rev-vdW-DF2 predicts that the reaction CH3CH2OH* → CH3CH2O* + H* on Rh(111) precovered with 3.0 CH2CHCH2 per nm² (1.01 nm² cell) (remark: this method missed its lab check on clean surfaces' barriers; any barrier to entering the layer is left out) has an energy of the transition state relative to the gas-phase reactant of 0.06 eV.

rev-vdW-DF2 predicts that HCHO* → CH2* + O* on Mo(110) precovered with 4.5 N(CH3)2/nm² (1.12 nm² cell) (remark: this method missed its lab check on clean surfaces' barriers; the layer rearranges into a higher form than its reference, and a lower one may exist; any barrier to entering the layer is left out) has an energy of the transition state relative to the gas-phase reactant of -1.15 eV.

rev-vdW-DF2 gives the reaction Si2H6* → 2 SiH3* on Ru(10-15) precovered with 2.4 Me-amd per nm² (1.69 nm² cell, Me-amd: N,N'-dimethylacetamidinate) (remark: this method missed its lab check on clean surfaces' barriers; the barrier may be far too high, as the path may not begin at the reactant's lowest pose; any barrier to entering the layer is left out; only an estimate, as no saddle converged) an energy of the transition state relative to the gas-phase reactant of -3.45 eV.